Task: estimate the ωB97X-D3(BJ) result for gaseous La(SMe)3 (name: tris(methanethiolato)lanthanum).
Answer: r(La-S) (center to ligand) 2.666 Å and angle S-La-S 120 °

Q: What does ωB97X-D3(BJ) give for gaseous La(SH)2⁺ (singlet, cation of: bis(sulfanyl)lanthanum)?
A: The r(La-S) (center to ligand) is 2.577 Å and the angle S-La-S is 109 °.

Task: estimate the ωB97X-D3(BJ) result for gaseous La(SH)3 (name: tris(sulfanyl)lanthanum).
Answer: r(La-S) (center to ligand) 2.685 Å and angle S-La-S 120 °

Q: What does ωB97X-D3(BJ) give for gaseous LaS⁺ (singlet, cation of: lanthanum monosulfide)?
A: The d(La–S) is 2.318 Å.